Simulation summary

| Crystal | Symmetry | Case | Method | Remark | Result | observed |
|---|---|---|---|---|---|---|
| orthorhombic Au$_3$AsS$_4$ | Pmn2$_1$ | - | TASK | - | hole effective mass (harmonic mean over directions) 0.495 m₀ | - |
| C2N4O4S3 | C2/c | -2% biaxial strain in the (001) plane | r2SCAN+rVV10 | - | hole effective mass (harmonic mean over directions) 2.863 m₀; energy difference ΔE with respect to the unstrained lattice 1.176 meV atom⁻¹; average in-plane stress (σ$_{xx}$ + σ$_{yy}$)/2 (tensile > 0) -0.697 GPa | - |
| tetragonal CdSiN$_2$ | I$\bar{4}$2d | (001) plane strained biaxially by -2.4% | HLE17 | - | hole effective mass (harmonic mean over directions) 1.230 m₀ | - |
| trigonal Ga$_5$Al$_3$TeSe$_7$ | P3m1 | - | rev-vdW-DF2 | - | hole effective mass (harmonic mean over directions) 0.268 m₀ | - |
| Cu4Sb4Se3STe4 | Pm | -3% biaxial strain in the (001) plane | r2SCAN+D3(BJ) | - | hole effective mass (harmonic mean over directions) 0.400 m₀; energy difference ΔE with respect to the unstrained lattice 16.39 meV atom⁻¹; average in-plane stress (σ$_{xx}$ + σ$_{yy}$)/2 (tensile > 0) -3.553 GPa | - |
| orthorhombic BaPdS$_2$ | Cmcm | (001) plane strained biaxially by -3% | TASK | doubtful | hole effective mass (harmonic mean over directions) 1.458 m₀ | - |
| monoclinic InAl$_3$As$_2$P$_2$ | Pm | - | DFT (PBEsol) | - | hole effective mass (harmonic mean over directions) 0.253 m₀ | - |
| hexachlorobenzene (C$_6$Cl$_6$) | - | - | r2SCAN+D3(BJ) | - | hole effective mass (harmonic mean over directions) 3.122 m₀ | - |
| tetragonal Ga$_4$P$_3$Bi | I$\bar{4}$2m | - | DFT (PBEsol) | - | hole effective mass (harmonic mean over directions) 0.106 m₀; Hill-averaged shear modulus G$_H$ 42.74 GPa; aggregate Young's modulus Y (VRH) 106.5 GPa; elastic stiffness coefficient c$_{11}$ 110.3 GPa; elastic stiffness coefficient c$_{12}$ 49.11 GPa | - |
| monoclinic benzene (C$_6$H$_6$) | - | - | r2SCAN+D3(BJ) | doubtful | hole effective mass (harmonic mean over directions) 2.518 m₀ | - |
| monoclinic MgBeMn$_2$Te$_4$ | Cm | +3% strain applied along the [010] axis | hybrid DFT (HSE06) | - | hole effective mass (harmonic mean over directions) 0.552 m₀; largest local magnetic moment (spin contribution) 4.494 Bohr magnetons | - |
| rhombohedral Mg$_4$SnSe$_5$ | R$\bar{3}$m | - | DFT (PBEsol) | - | hole effective mass (harmonic mean over directions) 0.608 m₀ | - |
| monoclinic CdZnSnO$_4$ | P2/m | - | HLE16 | - | hole effective mass (harmonic mean over directions) 1.969 m₀; median photon energy hν for optical transitions 8.760 eV | - |
| triclinic C$_{10}$H$_8$Br$_2$F$_2$N$_2$Pd | P$\bar{1}$ | under 0.5 GPa pressure | HSEsol | doubtful | hole effective mass (harmonic mean over directions) 1.886 m₀ | - |
| monoclinic CrTeBr | C2/m | - | DFT (LDA) | doubtful: the gap is so narrow that the bands may be inverted | hole effective mass (harmonic mean over directions) 0.575 m₀ | - |
| SrSc2ZrO6 | P4/mmm | - | DFT (r2SCAN) | - | hole effective mass (harmonic mean over directions) 0.993 m₀ | - |
| tetragonal CIN | P4/nmm | - | rVV10 | - | hole effective mass (harmonic mean over directions) 1.441 m₀; elastic stiffness coefficient c$_{11}$ 6.74 GPa; elastic stiffness coefficient c$_{12}$ 9.12 GPa; elastic stiffness coefficient c$_{13}$ 6.74 GPa; elastic stiffness coefficient c$_{33}$ 100.5 GPa | - |
| monoclinic Al$_2$S$_3$ | Cm | - | DFT (PBEsol) | doubtful | hole effective mass (harmonic mean over directions) 1.080 m₀ | - |
| monoclinic Cu$_3$AgCd$_2$Si$_2$S$_8$ | C2 | - | OFR2 | - | hole effective mass (harmonic mean over directions) 0.680 m₀ | - |
| rhombohedral CAl$_4$Br$_6$O | R3m | - | DFT (LDA) | - | hole effective mass (harmonic mean over directions) 1.237 m₀ | - |
| YAlO3 | Pnma | -0.5% biaxial strain in the (001) plane | DFT (r2SCAN) | - | hole effective mass (harmonic mean over directions) 1.040 m₀; energy difference ΔE with respect to the unstrained lattice 0.712 meV atom⁻¹; average in-plane stress (σ$_{xx}$ + σ$_{yy}$)/2 (tensile > 0) -1.889 GPa | - |
| CsMnBr3 | Pm-3m | - | DFT (r2SCAN) | - | hole effective mass (harmonic mean over directions) 0.859 m₀; largest local magnetic moment (spin contribution) 4.472 Bohr magnetons | CsMnBr3 (CsNiCl3 type, P63/mmc): ordered moment = 3.5 μB (for Mn, 4.5 K) |
| orthorhombic ordered Mg$_{0.75}$Cd$_{0.25}$F$_2$ | Cmmm | - | DFT (LDA) | doubtful | hole effective mass (harmonic mean over directions) 1.524 m₀ | - |
| Ge3H10Cl2N2O4 | P-1 | - | rVV10 | doubtful | hole effective mass (harmonic mean over directions) 5.187 m₀ | - |
| orthorhombic BrI | Cmcm | (001) plane strained biaxially by -2% | HSE06+D3 | doubtful | hole effective mass (harmonic mean over directions) 1.437 m₀ | - |
| cubic Cs$_3$VTe$_4$ | I$\bar{4}$3m | - | r2SCAN+D3(BJ)-ATM | - | hole effective mass (harmonic mean over directions) 1.048 m₀ | - |
| Sc3SbIn2F14 | Imm2 | at 20 GPa | TASK | doubtful | hole effective mass (harmonic mean over directions) 3.024 m₀ | - |
| triclinic C$_{10}$H$_4$O$_2$Se$_4$ | P$\bar{1}$ | - | rVV10 | doubtful: the cell isn't fully relaxed | hole effective mass (harmonic mean over directions) 2.447 m₀ | - |
| monoclinic In$_2$Ga$_2$GeO$_8$ | C2/m | - | DFT (r2SCAN) | doubtful | hole effective mass (harmonic mean over directions) 4.378 m₀ | - |
| 9R perovskite BaSiO$_3$ | - | (0001) plane strained biaxially by -1.5% | DFT (r2SCAN) | - | hole effective mass (harmonic mean over directions) 2.052 m₀; average in-plane stress (σ$_{xx}$ + σ$_{yy}$)/2 (tensile > 0) -5.958 GPa | - |
| monoclinic C$_9$H$_{14}$F$_6$N$_2$O$_4$ | P2$_1$ | - | rVV10 | doubtful | hole effective mass (harmonic mean over directions) 8.338 m₀ | - |
| monoclinic Rb$_4$CuAu$_3$O$_8$ | Cm | under 1.5 GPa pressure | DFT (r2SCAN) | doubtful | hole effective mass (harmonic mean over directions) 2.354 m₀ | - |